Computed values

compound & space group & case & theory & remark & surface energy σ [J/m²] \\
\hline
Fe2CoRu & Fm-3m & (331) surface & DFT (r2SCAN) & - & 2.79 \\
La4HfTiNb2O6N6(110) & P1 & - & DFT (r2SCAN) & perhaps lowered by a distortion & 1.40 \\
Zn4Ga3B3O13(111) & P-43n & - & DFT (r2SCAN) & may be polar & 1.36 \\
RuN3Cl2(100) & C2/m & - & r2SCAN+rVV10 & - & 0.12 \\
ThZrSe6(001) & Pm & - & r2SCAN+rVV10 & - & 0.16 \\
La2NdGa3Al2O12 & I41/acd & (101) surface & DFT (r2SCAN) & may be polar & 1.69 \\
Cs2Rb3KTa2O8 & R3 & (41-50) surface & DFT (r2SCAN) & - & 0.26 \\
TaZn3(211) & Pm-3m & - & DFT (r2SCAN) & - & 2.26 \\
tristrontium tungstate(100) & P21/c & - & DFT (r2SCAN) & perhaps lowered by a distortion & 1.10 \\
MnIrSn(110) & F-43m & - & DFT (r2SCAN) & - & 1.32 \\
Tb4Hf3O12(112) & P-1 & - & DFT (r2SCAN) & - & 0.98 \\
PbGd2S4(100) & I-42d & - & DFT (r2SCAN) & - & 0.52 \\
Na2InAlSn4 & P21 & (201) surface & r2SCAN+rVV10 & perhaps lowered by a distortion & 0.64 \\
ordered Sn0.125Ge0.875Te(01-12) & R3m & - & r2SCAN+rVV10 & - & 0.39 \\
W6Mo(10-17) & R-3m & - & r2SCAN+D4 & - & 3.76 \\
beryllium telluride(11-22) & P63mc & - & DFT (r2SCAN) & may be polar & 0.64 \\
CrTc2C2(10-11) & P63/mmc & no spin & DFT (PBEsol) & - & 3.46 \\
KMg2BiSe(001) & P2/m & - & r2SCAN+rVV10 & - & 0.42 \\
CsNaY3(O2)F9(110) & P1 & - & r2SCAN+rVV10 & - & 0.57 \\
InSbSe3 & Pnma & (001) surface & r2SCAN+rVV10 & - & 0.19 \\
NiCu3Be4 & I4/mmm & (116) surface, no spin & DFT (r2SCAN) & - & 2.13 \\
CdCr2Te4(111) & Fd-3m & - & DFT (r2SCAN) & - & 0.56 \\
Cs2ScRe(CN)6(110) & Fm-3m & - & r2SCAN+rVV10 & - & 0.89 \\
Cs4GeTe4(210) & P-43n & - & r2SCAN+rVV10 & - & 0.25 \\